Within r2SCAN+D3(BJ)-ATM, monoclinic rubidium hydrogen sulfide (P2_1/m) ((010) biaxial strain, ε = +0.75%) is found to have a lowest zone-centre optic mode frequency (negative when imaginary) of 35.40 cm⁻¹, an ε∞ (isotropic average) of 2.673 and a static refractive index n(0) averaged over directions of 1.635.